Simulation summary

| compound | symmetry | functional | result | lab value |
|---|---|---|---|---|
| rhombohedral MgHgSe2 | R3m | DFT-PBEsol | density 5.771 g/cm³; mean distance to the nearest neighbour 2.598 Å; lattice constant a 4.293 Å; lattice constant c 20.71 Å; mean distance from the Hg site to its 4 nearest neighbours 2.651 Å | - |
| L12 ZrAl3 | Pm-3m | DFT-PBE | density 4.141 g/cm³; mean distance to the nearest neighbour 2.901 Å; lattice constant a 4.102 Å; mean distance from the Al site to its 12 nearest neighbours 2.901 Å | a = 4.073 Å (L1_2, metastable cubic phase); ZrAl3 (tetragonal, I4/mmm): density 4.1 g/cm³ |